Computed values

Ca2Sb2S5 [P21/c] was studied in r2SCAN+rVV10 with HSE06 band edges (remark: only lower bounds), where its p-type limit of EF − EV equals 0.12 eV and its n-type Fermi-level limit below the conduction band edge equals 0.57 eV.
Within r2SCAN with HSE06 band edges, brannerite-type zinc metavanadate is found to have a p-type limit of EF − EV of 1.75 eV and an n-type Fermi-level limit below the conduction band edge of 0.70 eV.
Within r2SCAN+rVV10 with HSE06 band edges, Ag2Al2TeSe3 [C2] is found to have a p-type limit of EF − EV of 0.08 eV and an n-type Fermi-level limit below the conduction band edge of 0.90 eV.
Within r2SCAN with HSE06 band edges, MgGe2O5 [P-1] is found to have a p-type limit of EF − EV of 1.44 eV and an n-type Fermi-level limit below the conduction band edge of 0.56 eV.
KSi2P3 [C2/c] was studied in r2SCAN with HSE06 band edges (remark: only lower bounds), where its p-type limit of EF − EV equals -0.19 eV and its n-type Fermi-level limit below the conduction band edge equals -0.61 eV.
Within r2SCAN with HSE06 band edges, Ge(SO3)2 [P21/c] (remark: only lower bounds) is found to have a p-type limit of EF − EV of 0.77 eV and an n-type Fermi-level limit below the conduction band edge of 0.64 eV.
Within r2SCAN with HSE06 band edges, Hf2N2Se [P63/mmc] is found to have a p-type limit of EF − EV of -0.18 eV and an n-type Fermi-level limit below the conduction band edge of -1.20 eV.
Within r2SCAN with HSE06 band edges, NaNdTiO4 [P4/nmm] (remark: The perfect crystal gains by a distortion that a defect or a carrier set off in another calculation, so it is probably unstable at 0 K, and these numbers are for the undistorted form) is found to have a p-type limit of EF − EV of 1.61 eV.
Within r2SCAN with HSE06 band edges, YAG (yttrium aluminium garnet) (remark: only lower bounds) is found to have a p-type limit of EF − EV of 0.84 eV and an n-type Fermi-level limit below the conduction band edge of -0.16 eV.
MgZnTe2 [I-42d] was studied in r2SCAN+rVV10 with HSE06 band edges, where its p-type limit of EF − EV equals -0.09 eV and its n-type Fermi-level limit below the conduction band edge equals 0.50 eV.
CdSe [P63mc] was studied in r2SCAN+rVV10 with HSE06 band edges, where its p-type limit of EF − EV equals -0.20 eV and its n-type Fermi-level limit below the conduction band edge equals -0.90 eV.
Within r2SCAN with HSE06 band edges, Ba4MgSi2N6 [Fddd] is found to have a p-type limit of EF − EV of 0.46 eV and an n-type Fermi-level limit below the conduction band edge of -0.17 eV.
HgCdO2 [R-3m] was studied in r2SCAN with HSE06 band edges, where its p-type limit of EF − EV equals 0.07 eV and its n-type Fermi-level limit below the conduction band edge equals -1.08 eV.
Within r2SCAN with HSE06 band edges, calcium pyrotantalate [C2/m] is found to have a p-type limit of EF − EV of 1.70 eV.
trirutile-type magnesium bismuthate was studied in r2SCAN with HSE06 band edges, where its p-type limit of EF − EV equals 1.08 eV and its n-type Fermi-level limit below the conduction band edge equals -1.68 eV.
Within r2SCAN with HSE06 band edges, trigermanium tetranitride [P31c] is found to have a p-type limit of EF − EV of 0.81 eV and an n-type Fermi-level limit below the conduction band edge of -0.26 eV.